Computed values

SrAg2In (space group P6_3/mmc); DFT (r2SCAN); C_abs/V of a small sphere in water (400–700 nm): 36 μm²/μm³; C_abs/V of a small sphere in water (700–1350 nm): 5.7 μm²/μm³
SrPt5Ga3 (space group Cmcm); DFT (r2SCAN); C_abs/V of a small sphere in water (400–700 nm): 19 μm²/μm³; C_abs/V of a small sphere in water (700–1350 nm): 5.6 μm²/μm³
Mo2Cr3C2 (space group C2/m); DFT (r2SCAN); C_abs/V of a small sphere in water (400–700 nm): 9.3 μm²/μm³; C_abs/V of a small sphere in water (700–1350 nm): 3.4 μm²/μm³
Cu8Ge2As (space group Immm); DFT (r2SCAN); C_abs/V of a small sphere in water (400–700 nm): 16 μm²/μm³; C_abs/V of a small sphere in water (700–1350 nm): 6.3 μm²/μm³
La3Mg3Ir2Pd (space group P-62m); DFT (r2SCAN); C_abs/V of a small sphere in water (400–700 nm): 17 μm²/μm³; C_abs/V of a small sphere in water (700–1350 nm): 5.3 μm²/μm³
Ta2Ru5Rh (space group Pbam); DFT (r2SCAN); C_abs/V of a small sphere in water (400–700 nm): 8.4 μm²/μm³; C_abs/V of a small sphere in water (700–1350 nm): 3.7 μm²/μm³
MgGa12Al6 (space group R-3m); DFT (r2SCAN); C_abs/V of a small sphere in water (400–700 nm): 5.2 μm²/μm³; C_abs/V of a small sphere in water (700–1350 nm): 1.2 μm²/μm³
Y3Zn2Ge4 (space group C2/m); DFT (r2SCAN); C_abs/V of a small sphere in water (400–700 nm): 12 μm²/μm³; C_abs/V of a small sphere in water (700–1350 nm): 4.6 μm²/μm³
LaYRhPd (space group F-43m); DFT (r2SCAN); C_abs/V of a small sphere in water (400–700 nm): 19 μm²/μm³; C_abs/V of a small sphere in water (700–1350 nm): 7.0 μm²/μm³
CaZn6Ga6 (space group Immm); DFT (r2SCAN); C_abs/V of a small sphere in water (400–700 nm): 6.0 μm²/μm³; C_abs/V of a small sphere in water (700–1350 nm): 1.6 μm²/μm³
CaSc3Ni8 (space group R3m); DFT (r2SCAN); C_abs/V of a small sphere in water (400–700 nm): 17 μm²/μm³; C_abs/V of a small sphere in water (700–1350 nm): 3.9 μm²/μm³
Sc4NiCu2Al (space group R-3m); DFT (r2SCAN); C_abs/V of a small sphere in water (400–700 nm): 19 μm²/μm³; C_abs/V of a small sphere in water (700–1350 nm): 9.3 μm²/μm³
Ca2Pd3Ge2 (space group C2/m); DFT (r2SCAN); C_abs/V of a small sphere in water (400–700 nm): 22 μm²/μm³; C_abs/V of a small sphere in water (700–1350 nm): 5.7 μm²/μm³
Zr4RhCu (space group P4/mmm); DFT (r2SCAN); C_abs/V of a small sphere in water (400–700 nm): 14 μm²/μm³; C_abs/V of a small sphere in water (700–1350 nm): 4.7 μm²/μm³
TaCo2B2 (space group P2_1/m); DFT (r2SCAN); C_abs/V of a small sphere in water (400–700 nm): 12 μm²/μm³; C_abs/V of a small sphere in water (700–1350 nm): 3.5 μm²/μm³
VFeRh4Zn2 (space group P4/mmm); DFT (r2SCAN); C_abs/V of a small sphere in water (400–700 nm): 7.7 μm²/μm³; C_abs/V of a small sphere in water (700–1350 nm): 2.6 μm²/μm³
Ba2C2At (space group C2/c); r2SCAN+rVV10; C_abs/V of a small sphere in water (400–700 nm): 12 μm²/μm³; C_abs/V of a small sphere in water (700–1350 nm): 19 μm²/μm³
Nb3Co4B7 (space group Cmcm); DFT (r2SCAN); C_abs/V of a small sphere in water (400–700 nm): 13 μm²/μm³; C_abs/V of a small sphere in water (700–1350 nm): 4.2 μm²/μm³
La5GeSe4 (space group I4/m); r2SCAN+rVV10; C_abs/V of a small sphere in water (400–700 nm): 18 μm²/μm³; C_abs/V of a small sphere in water (700–1350 nm): 19 μm²/μm³
La2Mg4IrPt (space group Amm2); DFT (r2SCAN); C_abs/V of a small sphere in water (400–700 nm): 18 μm²/μm³; C_abs/V of a small sphere in water (700–1350 nm): 6.2 μm²/μm³
YbBe2Si2 (space group P4/nmm); DFT (r2SCAN); C_abs/V of a small sphere in water (400–700 nm): 13 μm²/μm³; C_abs/V of a small sphere in water (700–1350 nm): 5.1 μm²/μm³
YbAl2Si2 (space group P-3m1); DFT (r2SCAN); C_abs/V of a small sphere in water (400–700 nm): 7.4 μm²/μm³; C_abs/V of a small sphere in water (700–1350 nm): 5.9 μm²/μm³
ZrCuGe (space group Pnma); DFT (r2SCAN); C_abs/V of a small sphere in water (400–700 nm): 13 μm²/μm³; C_abs/V of a small sphere in water (700–1350 nm): 5.5 μm²/μm³
Sr2Pd4CuGe3 (space group P-4m2); DFT (r2SCAN); C_abs/V of a small sphere in water (400–700 nm): 31 μm²/μm³; C_abs/V of a small sphere in water (700–1350 nm): 5.9 μm²/μm³
Fe3GaAs (space group P-6m2); DFT (r2SCAN); C_abs/V of a small sphere in water (400–700 nm): 17 μm²/μm³; C_abs/V of a small sphere in water (700–1350 nm): 5.2 μm²/μm³
GaHf4S8 (space group R-3m); DFT (r2SCAN); C_abs/V of a small sphere in water (400–700 nm): 4.4 μm²/μm³; C_abs/V of a small sphere in water (700–1350 nm): 2.7 μm²/μm³
Ga4Al2Bi (space group C2/m); DFT (r2SCAN); C_abs/V of a small sphere in water (400–700 nm): 4.2 μm²/μm³; C_abs/V of a small sphere in water (700–1350 nm): 1.1 μm²/μm³
CaZrBi (space group P4/nmm); r2SCAN+rVV10; C_abs/V of a small sphere in water (400–700 nm): 12 μm²/μm³; C_abs/V of a small sphere in water (700–1350 nm): 4.3 μm²/μm³
Y5SiBi4 (space group I4/m); r2SCAN+rVV10; C_abs/V of a small sphere in water (400–700 nm): 13 μm²/μm³; C_abs/V of a small sphere in water (700–1350 nm): 9.1 μm²/μm³
PbEu2S3 (space group P-3m1); r2SCAN+rVV10; C_abs/V of a small sphere in water (400–700 nm): 4.9 μm²/μm³; C_abs/V of a small sphere in water (700–1350 nm): 4.9 μm²/μm³
YSnBi (space group Cmcm); r2SCAN+rVV10; C_abs/V of a small sphere in water (400–700 nm): 16 μm²/μm³; C_abs/V of a small sphere in water (700–1350 nm): 4.8 μm²/μm³
Ca2Pd2Au (space group Immm); DFT (r2SCAN); C_abs/V of a small sphere in water (400–700 nm): 22 μm²/μm³; C_abs/V of a small sphere in water (700–1350 nm): 8.5 μm²/μm³